Calculated properties

* gas-phase dissociative electron attachment e⁻ + ZnMeF → ZnMe⁻ + F: ωB97M-V//ωB97X-D3(BJ) (remark: not checked against measurements) thermochemical onset at 0 K 4.72 eV
* the gas-phase dissociative ionization e⁻ + IrClBr2 → IrClBr⁺ + Br + 2 e⁻: ωB97M-V//ωB97X-D3(BJ) (remark: not checked against measurements; a ground state's spin is unsure) thermochemical onset at 0 K 11.72 eV
* electron-impact cracking of MnCl3 gas to MnCl2⁺ + Cl + 2e⁻: PBE0-D3(BJ)//ωB97X-D3(BJ) (remark: not checked against measurements) thermochemical onset at 0 K 12.33 eV
* gas-phase negative ion formation via e⁻ + SiHF2Br → SiHFBr + F⁻: r2SCAN-D4//ωB97X-D3(BJ) (remark: not checked against measurements) thermochemical onset at 0 K 3.30 eV
* gas-phase dissociative ionization e⁻ + AsPhCl2 → AsPhCl⁺ + Cl + 2 e⁻: PBE0-D3(BJ)//ωB97X-D3(BJ) (remark: not checked against measurements) thermochemical onset at 0 K 10.70 eV
* gas-phase negative ion formation via e⁻ + AlOBr → AlO + Br⁻: PBE0-D3(BJ)//ωB97X-D3(BJ) (remark: not checked against measurements) thermochemical onset at 0 K 0.37 eV
* the gas-phase dissociative electron attachment e⁻ + InMe(O2CH) → InMe⁻ + O2CH: ωB97M-V//ωB97X-D3(BJ) (remark: not checked against measurements) thermochemical onset at 0 K 2.93 eV
* the gas-phase dissociative ionization e⁻ + Mo(allyl)(CO) → Mo(CO)⁺ + allyl + 2 e⁻: PBE0-D3(BJ)//ωB97X-D3(BJ) (remark: not checked against measurements; a ground state's spin is unsure) thermochemical onset at 0 K 9.33 eV